First-principles data

Task: estimate the PET-OMat-S (machine-learned potential) result for ordered YAuSn$_{0.5}$Ge$_{0.5}$ [P3m1] (m/n superlattice, m = 1, n = 1).
Answer: polycrystalline shear modulus in the Voigt-Reuss-Hill approximation 41.32 GPa, VRH Young's modulus 106.3 GPa, highest Gamma-point phonon wavenumber of the calculated cell 182.1 1/cm, VRH Poisson's ratio 0.286, polycrystalline longitudinal sound velocity 3.838 km s⁻¹ and isotropic aggregate V$_S$ 2.101 km s⁻¹